First-principles data

r2SCAN run on Ag at the [001] Σ13 (510) symmetric tilt grain boundary in bcc Mo, substituting for Mo 2.2 Å from the boundary plane, one solute atom per 0.76 nm² (remark: this method missed its lab check) finished: ΔE_seg (bulk Mo substitutional reference, negative = exothermic segregation) = -0.70 eV